Calculated properties

PW91 gives EuNi2As2 (space group I4/mmm) a net spin moment of 1.36 μB per atom.

GGA-PBEsol predicts that Be12V (space group I4/mmm) ((001) plane strained biaxially by -0.5%) has a net spin moment of 0.02 μB per atom.